First-principles data

With r²SCAN+SOC, we obtain for the Si4CGe3(100) surface in I-42m (slab thickness = 13.1 Å) an electron affinity of 4.76 eV.
With WC, we obtain for the (110) surface of anatase TiO2 in I41/amd (5.3 Å film) an electron affinity of 4.40 eV. As measured, TiO2 (anatase, I41/amd) has an electron affinity of 3.9 eV.
Calculations on Mg at the Al position in perovskite Ti3AlC (1/8 substitution) with HSE06 yield a density of states within about 0.4 eV of the Fermi level of 0.449 states/eV per atom.
Calculations on a (11-20)-oriented surface of Au-Cu-Sn compound Au6CuSn12 in R-3 (slab thickness = 12.1 Å) with r2SCAN yield a surface energy of 0.62 J/m2.
With r2SCAN, we obtain for In6P5As in Pmm2 a calculated widest gap near the Fermi level of 0.817 eV and a calculated gap between filled and empty levels of 0.817 eV.
With MACE-MPA-0 (machine-learned potential), we obtain for a neutral vanadium antisite on the Ti site (6-fold site) in titanium vanadium carbide (Ti3VC2) in P63/mmc (48 atoms per supercell, pure elements as reference) (remark: doubtful: the cells may differ in a second way, such as a distortion that only some of them made, so their differences needn't come from the stated change) a formation energy of 0.38 eV.
Calculations on Bi substituting for Ge in Pd2Ge in I4/mmm (1 in 8) with r2SCAN yield a density of states within about 0.4 eV of the Fermi level of 0.370 states/eV per atom.
Calculations on the (100) surface of Ti2NbC2N in I4mm (9.2 Å film) with PBEsol yield a work function of 3.69 eV.
Calculations on a (100)-oriented surface of Fe-Co compound Fe7Co in I4/mmm (slab thickness = 4.0 Å) with PBEsol+SOC (remark: doubtful: it includes the strain energy of another functional's geometry) yield a surface energy of 2.71 J/m2.
With r2SCAN, we obtain for a (10-11)-oriented surface of W-Rh compound WRh3 in P63/mmc (slab thickness = 9.6 Å) a work function of 4.60 eV.
Calculations on the Ag-In-Sn compound Ag14InSn in P4/mmm with r²SCAN-L yield a density of states within about 0.4 eV of the Fermi level of 0.288 states/eV per atom.
With r²SCAN+rVV10+SOC, we obtain for In at the Au position in strontium magnesium gold germanide (SrMgAu2Ge2) in C2/m (1/8 substitution) (remark: doubtful: it includes the strain energy of another functional's geometry) a substitution energy of 0.92 eV.
Calculations on the neutral Te vacancy (site 1 of 2) in Y8ZnTe4Se3 in R-3m (32-atom simulation cell) with HSE06 yield a density of states within about 0.4 eV of the Fermi level of 0.401 states/eV per atom.
Calculations on the Cr-Co compound Cr2Co in I4/mmm with PBEsol yield a formation energy of 0.07 eV/atom.
Calculations on the neutral Cd vacancy (site 2 of 3) in Cd3Ga2GeO8 in Cm (28-atom simulation cell) with mBEEF yield a calculated widest gap near the Fermi level of 1.034 eV and a calculated gap between filled and empty levels of 0.108 eV.
With HSE06, we obtain for a (11-20)-oriented surface of Li-Ba-Bi compound LiBaBi in P63/mmc (slab thickness = 12.4 Å) an electron affinity of 2.74 eV.
Calculations on the (010) surface of V3Cr in Immm (6.2 Å film) with r2SCAN yield a work function of 4.90 eV.
Calculations on SnGe5Si2 in I-4 with LDA yield a volume of 23.0 Å³/atom.
With SevenNet-0 (machine-learned potential), we obtain for a neutral Al-on-Co antisite in ScCo4Al8 in I4/mmm (26-atom cell, from the pure elements) a formation energy of 1.04 eV.
Calculations on vanadium molybdenum silicide (VMoSi4) in Cmme with PET-OMat-S (machine-learned potential) yield a formation energy of -0.45 eV/atom.
Calculations on the Ir-Co compound Ir2Co in C2/m with optPBE-vdW yield a net magnetic moment of 0.57 μB/atom.
Calculations on the neutral Ti vacancy (13-fold site) in Ti-Fe-Zn compound Ti4FeZn in P4/mmm (24 atoms per supercell, pure elements as reference) with TM (remark: doubtful: it includes the strain energy of another functional's geometry) yield a formation energy of 3.93 eV.
Calculations on LaAg2Al2 in Cmme with r2SCAN yield a lattice constant a of 6.292 Å, a lattice constant b of 6.329 Å and a lattice constant c of 10.72 Å.
With HSE06, we obtain for a (11-20)-oriented surface of K-Li-Ac-Bi compound KLi2AcBi2 in P-3m1 (slab thickness = 4.9 Å) a surface energy of 0.49 J/m2.
With PET-MAD-S 1.6 (machine-learned potential), we obtain for In at the Si position in scandium copper zinc silicide (Sc3CuZn3Si2) in P31m (1/6 substitution) a substitution energy of 1.10 eV.
With MACE-MPA-0 (machine-learned potential), we obtain for Hf2Nb2Ta3TiC8 in P1 a formation energy of -0.79 eV/atom.
Calculations on the (001) surface of CsGaBr4 in Pnma (10.0 Å film) with PBEsol+SOC yield a surface energy of 0.04 J/m2.
Calculations on the Sc-Ru-Pd compound Sc3RuPd2 in P4/mmm with vdW-DF3-opt2 yield a density of states within about 0.2 eV of the Fermi level of 0.530 states/eV per atom.
With PBEsol, we obtain for Ga at the In position in Ag-In compound Ag5In in R32 (1/4 substitution) a substitution energy of 0.14 eV.
Calculations on Y2Ga2I5Cl3 in P1 with rVV10 yield a mean distance from Cl to its 3 nearest neighbours of 2.896 Å.
Calculations on Sn at the As position in zirconium lead arsenide (Zr5Pb3As) in P63/mcm (1/4 substitution) with PBEsol yield a substitution energy of 1.68 eV.
With PET-OMAD-S (machine-learned potential), we obtain for Nb substituting for Ti in TiRuSi in Pnma (1 in 8) a substitution energy of 0.35 eV.